With HSE06, we obtain for ZnTiN$_{2}$ in Pna2$_{1}$, orthorhombic a calculated electronic band gap of 3.5 eV.